DFT (PBEsol) run on SnInCu₂Sb₂ (space group R3m, rhombohedral) finished: density = 7.611 g/cm³, mean distance to the nearest neighbour = 2.687 Å, lattice constant a = 4.664 Å, lattice constant c = 20.99 Å, mean distance from the Cu site to its 8 nearest neighbours = 2.783 Å